Within r2SCAN, BaMgF<sub>4</sub> [#36] (remark: without LO-TO splitting) is found to have a highest phonon wavenumber at q = 0 (without LO–TO splitting) of 515 cm^-1.

Within r²SCAN+rVV10, Yb<sub>3</sub>SiO [#62] is found to have a computed energy band gap of 0.00 eV.